{"formula": "Ni5CuAl6", "sg": "Cmmm", "case": "(010) surface plane, 12.2-Å-thick slab", "xc": "SevenNet-l3i5 (machine-learned potential)", "surface formation energy [J m-2]": 1.53}
{"formula": "TaWSi4", "sg": "Cmmm", "case": "(010) surface plane, 11.9-Å-thick slab", "xc": "PBE", "remark": "doubtful: it includes the strain energy of another functional's geometry", "surface formation energy [J m-2]": 2.26}
{"formula": "rock-salt YBi", "case": "(001) surface plane, 9.4-Å-thick slab", "xc": "r2SCAN", "remark": "doubtful: it includes the strain energy of another functional's geometry", "surface formation energy [J m-2]": 0.53}
{"formula": "ZnZrO3", "sg": "R3c", "case": "(11-20) surface, 5.3 Å film", "xc": "revPBE", "remark": "doubtful: it includes the strain energy of another functional's geometry", "surface formation energy [J m-2]": 1.14}
{"formula": "marcasite-type FeSe2", "sg": "Pnnm", "case": "(010) surface plane, 14.5-Å-thick slab", "xc": "r²SCAN+rVV10", "remark": "doubtful: it includes the strain energy of another functional's geometry", "surface formation energy [J m-2]": 1.35}
{"formula": "Si3CGe2", "sg": "P3m1", "case": "(11-20) surface plane, 7.3-Å-thick slab", "xc": "PBEsol", "surface formation energy [J m-2]": 0.71}
{"formula": "Ga3AlAs4", "sg": "R3m", "case": "(11-20) surface plane, 8.0-Å-thick slab", "xc": "PBEsol", "surface formation energy [J m-2]": 0.71}
{"formula": "BaHCl", "sg": "P4/nmm", "case": "(100) surface, 4.3 Å film", "xc": "MACE-MPA-0 (machine-learned potential)", "surface formation energy [J m-2]": 0.36}
{"formula": "HfZrZn", "sg": "I4mm", "case": "(110) surface, 4.5 Å film", "xc": "PBE", "remark": "doubtful: it includes the strain energy of another functional's geometry", "surface formation energy [J m-2]": 1.69}
{"formula": "anti-NiAs-type NbN", "case": "(10-10) surface plane, 5.1-Å-thick slab", "xc": "PET-OMat-S (machine-learned potential)", "surface formation energy [J m-2]": 1.64}
{"formula": "HfTiC2", "sg": "R-3m", "case": "(11-20) surface plane, 8.0-Å-thick slab", "xc": "MACE-MPA-0 (machine-learned potential)", "surface formation energy [J m-2]": 3.25}
{"formula": "AlPO4", "sg": "P2_1", "case": "(001) surface plane, 4.5-Å-thick slab", "xc": "PBE", "surface formation energy [J m-2]": 0.43}
{"formula": "MgCdZn2O4", "sg": "Cm", "case": "(010) surface plane, 5.1-Å-thick slab", "xc": "PBE", "surface formation energy [J m-2]": 0.90}
{"formula": "Pb5S3SeTe", "sg": "R3m", "case": "(11-20) surface, 6.4 Å film", "xc": "PW91", "remark": "doubtful: it includes the strain energy of another functional's geometry", "surface formation energy [J m-2]": 0.51}
{"formula": "FePd", "sg": "R-3m", "case": "(11-20) surface plane, 8.2-Å-thick slab", "xc": "MEAM (force field)", "surface formation energy [J m-2]": 2.02}
{"formula": "CdZn3S4", "sg": "Amm2", "case": "(010) surface plane, 9.3-Å-thick slab", "xc": "LDA", "remark": "doubtful: it includes the strain energy of another functional's geometry", "surface formation energy [J m-2]": 1.60}
{"formula": "ScCuP2", "sg": "P4/nmm", "case": "(100) surface, 5.4 Å film", "xc": "MACE-MPA-0 (machine-learned potential)", "surface formation energy [J m-2]": 1.37}
{"formula": "InSb3Se2Te4", "sg": "Cm", "case": "(010) surface plane, 8.4-Å-thick slab", "xc": "PBE", "surface formation energy [J m-2]": 0.14}
{"formula": "zinc-blende CdTe", "sg": "F-43m", "case": "(110) surface plane, 9.3-Å-thick slab", "xc": "PET-MAD-S 1.6 (machine-learned potential)", "surface formation energy [J m-2]": 0.28}
{"formula": "ZrTi2N3", "sg": "Immm", "case": "(001) surface, 9.3 Å film", "xc": "MACE-MPA-0 (machine-learned potential)", "surface formation energy [J m-2]": 2.69}
{"formula": "antifluorite Mg2Si", "case": "(110) surface plane, 6.7-Å-thick slab", "xc": "PBE", "remark": "doubtful: it includes the strain energy of another functional's geometry", "surface formation energy [J m-2]": 0.87}
{"formula": "AgAl", "sg": "R-3m", "case": "(11-20) surface plane, 8.7-Å-thick slab", "xc": "r2SCAN", "remark": "doubtful: it includes the strain energy of another functional's geometry", "surface formation energy [J m-2]": 0.94}
{"formula": "B19 WIr", "sg": "Pmma", "case": "(100) surface, 6.7 Å film", "xc": "r2SCAN", "surface formation energy [J m-2]": 2.93}
{"formula": "RbAgHfTe3", "sg": "P21/m", "case": "(001) surface, 10.0 Å film", "xc": "PBEsol", "surface formation energy [J m-2]": 0.28}
{"formula": "SnPtTe4", "sg": "C2/m", "case": "(100) surface plane, 21.9-Å-thick slab", "xc": "PBE", "remark": "doubtful: it includes the strain energy of another functional's geometry", "surface formation energy [J m-2]": 0.02}
{"formula": "TiCrO4", "sg": "Pmn2_1", "case": "(100) surface plane, 4.4-Å-thick slab", "xc": "WC", "remark": "doubtful: it includes the strain energy of another functional's geometry", "surface formation energy [J m-2]": 1.45}
{"formula": "VTaC2", "sg": "P4/mmm", "case": "(110) surface, 4.4 Å film", "xc": "PBEsol", "remark": "doubtful: it includes the strain energy of another functional's geometry", "surface formation energy [J m-2]": 1.94}
{"formula": "HfTiGeSi3", "sg": "C2", "case": "(100) surface plane, 6.5-Å-thick slab", "xc": "PBEsol", "surface formation energy [J m-2]": 1.92}
{"formula": "ZnSn2O5", "sg": "Cmcm", "case": "(001) surface plane, 5.1-Å-thick slab", "xc": "revTPSS", "remark": "doubtful: it includes the strain energy of another functional's geometry", "surface formation energy [J m-2]": 1.86}
{"formula": "rhombohedral In2O3", "case": "(0001) surface plane, 7.3-Å-thick slab", "xc": "LDA", "surface formation energy [J m-2]": 1.37}
{"formula": "HgZnTe2", "sg": "R3m", "case": "(11-20) surface plane, 8.8-Å-thick slab", "xc": "LDA", "surface formation energy [J m-2]": 0.30}
{"formula": "WN", "sg": "P63mc", "case": "(10-10) surface, 10.0 Å film", "xc": "PBEsol", "surface formation energy [J m-2]": 1.38}